DFT results

amorphous ternary oxide containing gallium and zinc in a mole ratio of 5 to 1, O atom (bonded to 2 Ga and 1 Zn; 3.30 Å from the defect) at interstitial H (charge -1; as a hydroxyl; nearest metals Ga at 2.4 Å, Ga at 2.6 Å, Zn at 2.7 Å, Ga at 3.0 Å and Ga at 3.2 Å); HSE06 on r2SCAN geometries (remark: such values missed their lab check; a learned potential made the glass; metals trap two of the electrons; includes a lasting rearrangement of the glass); ¹⁷O NMR quadrupolar coupling parameter C_Q 5.52 MHz
amorphous ternary oxide containing indium and gallium in a mole ratio of 1 to 5, O atom (bonded to 1 In and 2 Ga; 3.04 Å from the defect) at interstitial H (charge +1; as a hydroxyl; nearest metals Ga at 2.4 Å, Ga at 2.6 Å, Ga at 2.9 Å, Ga at 2.9 Å and In at 3.1 Å); LAK on r2SCAN geometries (remark: such values missed their lab check; a learned potential made the glass; includes a lasting rearrangement of the glass); ¹⁷O NMR quadrupolar coupling parameter C_Q 4.28 MHz